monoclinic HfO2 (P21/c), interstitial Rh, charge +3, atom: Hf with 7 O at 2.03 to 2.29 Å and 1 Rh at 2.59 Å, 2.6 Å from the defect
functional: r2SCAN ΔSCF
remark: such values missed their lab check, which had only other elements; the frozen core may make Hf's shifts 10 to 20% too large
ΔEB(Hf 4f) relative to the perfect crystal: 0.51 eV
initial-state contribution to the Hf 4f core-level shift relative to the perfect crystal: 0.60 eV
core-hole screening component of the hafnium 4f XPS chemical shift vs. the defect-free crystal: -0.09 eV